Simulation summary

Calculations on the Ge_Ga defect (14-fold site) in tetragonal MgRu4FeGa2 [P4/mmm, no. 123] (1 in 8) with GGA-PBEsol (remark: not the ground state) yield an electronic density of states near the Fermi level (within about 0.4 eV) of 0.812 states/eV per atom, a spin polarization near the Fermi level of 9.21 %, a total spin moment m_s of the cell of 9.176 μ_B and a maximum atom-resolved spin moment of 2.358 μ_B.
With r²SCAN, we obtain for the neutral V_Mn defect in monoclinic MnCO3 [P2/c, no. 13] (40-atom cell) (remark: not the ground state) an avg. 1NN radial relaxation around the defect (+ outward, − inward) of 0.266 angstrom and a largest host-atom relaxation distance of 0.380 angstrom.
With vdW-DF2, we obtain for a neutral Sc-on-Mg antisite (next to 10 Mg and 2 Sc) in Mg7Sc [I4/mmm] (72-atom cell, Mg-rich) (remark: doubtful: it includes the strain energy of another functional's geometry) an energy of formation of 0.47 eV.
Calculations on CdTaNbO6 [Cm] with GGA-PBEsol yield an E_form of -2.48 eV per atom.
With LDA, we obtain for the (001) surface of orthorhombic SrHN [Cmcm, no. 63] (10.8 Å film) a calculated minimum direct energy gap of 1.429 eV.
With MS-B86bl, we obtain for an ultrathin sheet of orthorhombic ZrSnTe4 [Cmc2_1, no. 36] (1 layer) an EA of 3.87 eV.
Calculations on the (001) surface of monoclinic TiNbSi4 [C2/m, no. 12] (14.3 Å film) with HSEsol yield a calculated bandgap of 0.00 eV.
With HSE, we obtain for the B_Si defect in wurtz-stannite Cu2FeSiS4 (1 in 4) a calculated energy separation between the highest filled and lowest empty states of 0.904 eV, a total spin moment m_s of the cell of 17 μ_B and a maximum atom-resolved spin moment of 3.811 μ_B.
Calculations on rhombohedral SrIn2SnO6 [R3, no. 146] with r²SCAN yield a unit-cell parameter a of 5.619 angstrom and a cell length c of 14.90 angstrom.
With HSE, we obtain for monoclinic BaPbSrCaTe4 [P2/m, no. 10] a calculated bandgap of 2.50 eV.
With HSE, we obtain for the (110) surface of LaYAgCu [P4mm] (7.5 Å film) an electronic density of states near the Fermi level (within about 0.2 eV) of 0.668 states/eV per atom.
Calculations on the N_C defect in hexagonal Cr4GeC2As [P-6m2, no. 187] (1 in 8) with PBEsol+DMFT yield a largest local d moment surviving at long times in the paramagnet of 0.635 μ_B and a largest instantaneous d-electron local moment of 2.048 μ_B.